First-principles data

1. BaMg₅Al₂ (Immm): DFT-r2SCAN bulk modulus B_0 37 GPa
2. Hf₃IrAl₃Ge₂ (P6̄2m): DFT-r2SCAN bulk modulus B_0 140 GPa
3. Sc₂Mo₂C₃ (C2/m): DFT-r2SCAN bulk modulus B_0 168 GPa
4. Pd₃Ag (Cmmm): DFT-r2SCAN bulk modulus B_0 160 GPa
5. Ca₃Ce₂ThN₆ (C2/m): DFT-r2SCAN bulk modulus B_0 130 GPa
6. CaAlSiH (P3m1): DFT-r2SCAN bulk modulus B_0 58 GPa
7. BaMgAg₂In (I4̄m2): DFT-r2SCAN bulk modulus B_0 44 GPa
8. Nb₂VMo₈ (P1): DFT-r2SCAN bulk modulus B_0 247 GPa
9. Mn₂MoO₆ (P4₂/mnm): r²SCAN+U bulk modulus B_0 187 GPa
10. Ti₄RuRh₃ (P4/mmm): DFT-r2SCAN bulk modulus B_0 211 GPa
11. LaAgSn2Te4 (P2/m): r²SCAN+rVV10 bulk modulus B_0 48 GPa
12. MgCd3S4 (P-43m): r²SCAN+rVV10 bulk modulus B_0 62 GPa